According to BEEF-vdW, monoclinic ordered Hf₁.₇₅Zr₀.₂₅Al in Cm has a calculated electronic band gap of 0.00 eV.
According to HSEsol, orthorhombic BiNO₂F₆ in Cmmm (under 3 GPa pressure) has a calculated electronic band gap of 5.15 eV.
At the DFT (PBEsol) level, orthorhombic AuRbS in Cmcm (fixed CsAuS cell) shows a calculated electronic band gap of 1.80 eV.
According to r2SCAN meta-GGA, orthorhombic Th₂NiMgN₄ in Pmm2 has a calculated electronic band gap of 0.00 eV.
At the r²SCAN+D3(BJ)-ATM level, FrRbTiCl6 in F-43m shows a calculated electronic band gap of 2.53 eV.
At the HSE06 hybrid DFT level, hexagonal GaPd₂Zr in P6₃/mmc shows a calculated electronic band gap of 0.00 eV.
According to B1WC, tetragonal Al₄ScP₅ in I4̄ (fixed ScAl₄As₅ cell) has a calculated electronic band gap of 2.68 eV.
According to DFT (PBEsol), orthorhombic Ni₅Re in Cmmm has a calculated electronic band gap of 0.00 eV.
At the WC level, trigonal Pd₂LaMgGe₂ in P3̄m1 shows a calculated electronic band gap of 0.00 eV.
At the DFT-LDA level, trigonal Al₄In₂P₃Sb₃ in P3m1 (-1% equibiaxial strain in (112̄0)) shows a calculated electronic band gap of 0.00 eV.
According to WC, BaCa8As5P in P1 has a calculated electronic band gap of 1.28 eV.
At the WC level, orthorhombic Pd₂MgCaO₆ in Amm2 shows a calculated electronic band gap of 0.93 eV.
At the HSE06 hybrid DFT level, tetragonal RuIrSr₄ in P4/mmm shows a calculated electronic band gap of 0.00 eV.
At the TPSS level, tetragonal Mg₂OS in I4̄2d shows a calculated electronic band gap of 2.72 eV.
At the GW (G0W0 from r²SCAN) level, orthorhombic ZnBeTe₂ in Pmn2₁ shows a calculated electronic band gap of 2.85 eV.
According to HSE12s, trigonal TiZr₂S₂Se₄ in P3̄m1 has a calculated electronic band gap of 0.59 eV.